compound	symmetry	system	theory	remark	surface energy [J/m²]
CaBaAs<sub>2</sub>	P-6m2, hexagonal	(11-20) slab, t<sub>film</sub> = 9.5 Å	PET-OMat-S+D3(BJ) (machine-learned potential)	-	0.8
Zn<sub>2</sub>SeTe	I-42d, tetragonal	(110) slab, t<sub>film</sub> = 18.6 Å	Stillinger-Weber (force field)	-	0.8
Co<sub>3</sub>RhMn<sub>4</sub>	I4/mmm, tetragonal	(100) slab, t<sub>film</sub> = 10.1 Å	r2SCAN	-	2.2
Ag<sub>3</sub>Sc<sub>2</sub>	I4/mmm, tetragonal	(110) slab, t<sub>film</sub> = 7.4 Å	HSE06	doubtful: it includes the strain energy of another functional's geometry	1.2
NiZr<sub>2</sub>Ge<sub>2</sub>	C2/m, monoclinic	(001) slab, t<sub>film</sub> = 8.5 Å	HSE06	doubtful: it includes the strain energy of another functional's geometry	1.9
BiLi<sub>9</sub>Sb<sub>2</sub>	Immm, orthorhombic	(001) slab, t<sub>film</sub> = 6.9 Å	LAK	doubtful: it includes the strain energy of another functional's geometry	0.5
Pd<sub>3</sub>PtW<sub>2</sub>	Pmm2, orthorhombic	(110) slab, t<sub>film</sub> = 4.5 Å	HSE06	doubtful: it includes the strain energy of another functional's geometry	2.0
NiRh<sub>2</sub>Ta	I4/mmm, tetragonal	(100) slab, t<sub>film</sub> = 3.9 Å	r2SCAN	-	2.5
Au3Cu2Zn3	P-62m	(10-10) surface, 12.1 Å film	LDA	doubtful: it includes the strain energy of another functional's geometry	1.8
Al<sub>3</sub>Ag<sub>2</sub>	R-3m, rhombohedral	(0001) slab, t<sub>film</sub> = 10.8 Å	OFR2	doubtful: it includes the strain energy of another functional's geometry	1.1
ZnAuLaCa	F-43m, cubic	(110) slab, t<sub>film</sub> = 10.3 Å	r2SCAN+SOC	-	0.8
SnAuSb	P2<sub>1</sub>3, cubic	(001) slab, t<sub>film</sub> = 6.6 Å	WC	doubtful: it includes the strain energy of another functional's geometry	0.7